DFT results

EAM (force field) predicts that CoPtCu6 (P-6m2, #187) (+1.5% isotropic strain within the (0001) plane) has an atomic volume of 12 Å³ per atom. PW91 predicts that Co2AgCu2 (R-3m, #166) (+2.4% isotropic strain within the (0001) plane) has a total magnetic moment per atom of 0.7 Bohr magnetons per atom. PBE+D3(BJ) predicts that NbW2MoSe8 (Pmm2) (-1.2% uniaxial strain along [001]) has a maximum first-shell bond length around tungsten of 2.544 Å and an average lateral strain of 0.230 %. DFT (PBEsol) gives Ta3NbC4 (Pm-3m) an a of 4.443 Å, a mass per unit volume of 12.95 g/cm^3 and a mean nearest-neighbour distance of 2.221 Å. SevenNet-0 (machine-learned potential) predicts that Ca2SO (P4/mmm) has an atomic volume of 19 Å³ per atom. PET-OMAD-S (machine-learned potential) predicts that Ga6P5As (P3m1, #156) (+2% isotropic strain within the (0001) plane) has a strain energy of 8.785 meV per atom and an average in-plane normal stress (+ tensile, − compressive) of 3.335 GPa. DFT (PBE) gives YFeB4 (Pbam) a maximum local spin moment of 0.000 μ_B. PET-MAD-S 1.6 (machine-learned potential) predicts that MgZnO2 (P3m1, #156) has an atomic volume of 12 Å³ per atom.